| formula | case | theory | remark | result |
|---|---|---|---|---|
| an adlayer of CH3O on Rh(100) | 1.16 nm² cell | RPBE//rev-vdW-DF2 | the surface itself rearranges; at best metastable in rev-vdW-DF2; a forced packing, past saturation | average formation energy ΔE_form per adsorbed species at 12.0 adsorbates/nm², with gaseous CH4, H2O and H2 as references 2.79 eV |
| an adlayer of dmap on Al/Cu-terminated θ-CuAl2(101) | 1.41 nm² cell, dmap: 1-dimethylamino-2-propoxide | optB88-vdW//rev-vdW-DF2 | not checked against measurements; the surface itself rearranges; at best metastable in rev-vdW-DF2; lies above a mixture of thinner and denser layers in rev-vdW-DF2 | integral formation energy per adsorbate at 2.8 nm⁻² coverage, vs. CH4(g), H2O(g), NH3(g) and H2(g) 2.89 eV |
| adlayer of CoCp on Co/Si-terminated CoSi2(110) | 1.62 nm² cell | RPBE//rev-vdW-DF2 | not checked against measurements | ΔEf per adsorbate at 4.3 nm^-2 vs. Co(s), CH4(g), H2(g), mean 6.94 eV |
| atomic-O-covered Al-terminated D023-ZrAl3(110) surface | 1.47 nm² cell | r2SCAN+rVV10//rev-vdW-DF2 | not checked against measurements; the surface itself rearranges; at best metastable in rev-vdW-DF2; lies above a mixture of thinner and denser layers in rev-vdW-DF2 | mean energy of formation per adsorbate from O2(g) at 10.2 per nm² -4.53 eV; mean energy of formation per adsorbate from O2(g) at 14.3 per nm² -4.58 eV |
| an adlayer of C2H5 on Al/Ru-terminated RuAl(110) | 1.01 nm² cell | RPBE//rev-vdW-DF2 | not checked against measurements; a forced packing, past saturation | mean reaction energy per adsorbate for forming the adlayer from CH4(g) and H2(g), at 9.9 nm⁻² 3.12 eV |
| N* on Al/Cu-terminated η2-CuAl(001) (b < c < a) | 1.23 nm² cell | r2SCAN+rVV10//rev-vdW-DF2 | not checked against measurements | mean energy of formation per adsorbate from N2(g) at 0.8 per nm² -0.55 eV |
| acac* on Al-terminated Ni2Al3(10-11) | 1.93 nm² cell, acac: acetylacetonate | rev-vdW-DF2 | not checked against measurements; at best metastable in rev-vdW-DF2; a forced packing, past saturation | average formation energy ΔE_form per adsorbed species at 4.1 adsorbates/nm², with gaseous CH4, H2O and H2 as references 3.39 eV |